Computed values

AgCuAl2 [Pmm2] | MACE-MPA-0 (machine-learned potential) | lowest zone-center optical phonon frequency (negative if imaginary): 91.90 cm-1
MgZnO2 [P3m1], +3% shear strain between [1-100] and [11-20] | rigid-ion Morse (force field) | lowest zone-center optical phonon frequency (negative if imaginary): 131.7 cm-1
tetragonal HfO6Pb2Ti [I4mm], 2.5 GPa | r2SCAN | lowest zone-center optical phonon frequency (negative if imaginary): -31.89 cm-1 | orientationally averaged electronic relative permittivity ε_r,∞: 6.160 | static refractive index n(0) averaged over directions: 2.482 | birefringence n_∥ − n_⊥ relative to the optic axis: -0.045
Sn2GeSiO8 [C2] | SevenNet-0 (machine-learned potential) | lowest zone-center optical phonon frequency (negative if imaginary): 54.67 cm-1
orthorhombic GaIn2P3 [C222_1] | PBE | lowest zone-center optical phonon frequency (negative if imaginary): 64.84 cm-1
InGa2As2Sb [I-4m2], +2.4% shear strain between [110] and [001] | PET-OMat-S (machine-learned potential) | lowest zone-center optical phonon frequency (negative if imaginary): 54.05 cm-1
BiSbSe3, sheet, strained -1% along both in-plane axes | PET-MAD-S 1.6 (machine-learned potential) | lowest zone-center optical phonon frequency (negative if imaginary): 41.73 cm-1
hexagonal MnSe (manganese selenide) [P6_3/mmc], 8 GPa | r2SCAN (remark: not the ground state; doubtful) | lowest zone-center optical phonon frequency (negative if imaginary): 120.4 cm-1
rhombohedral ordered HgS0.5Se0.5 [R-3m] | PBE | lowest zone-center optical phonon frequency (negative if imaginary): -114.5 cm-1
tetragonal BaCaHf2O6 [P4/mmm] | PBE | lowest zone-center optical phonon frequency (negative if imaginary): -138.6 cm-1
orthorhombic ordered Sn0.25Si0.75O2 [Cmmm] | rigid-ion Morse (force field) | lowest zone-center optical phonon frequency (negative if imaginary): -80.46 cm-1
PtZnSb2 [P-3m1] | SevenNet-0 (machine-learned potential) | lowest zone-center optical phonon frequency (negative if imaginary): 26.12 cm-1
rhombohedral ordered AlSb0.2As0.8 [R3m] | PBEsol | lowest zone-center optical phonon frequency (negative if imaginary): 42.31 cm-1
cubic H6LiNaSi [F-43m] | PET-OMAD-S (machine-learned potential) | lowest zone-center optical phonon frequency (negative if imaginary): -146.1 cm-1
orthorhombic Ag7Pd [Pmm2] | EAM (force field) | lowest zone-center optical phonon frequency (negative if imaginary): 50.41 cm-1
orthorhombic GaIn2Sb3 [Imm2] | PBEsol | lowest zone-center optical phonon frequency (negative if imaginary): 41.90 cm-1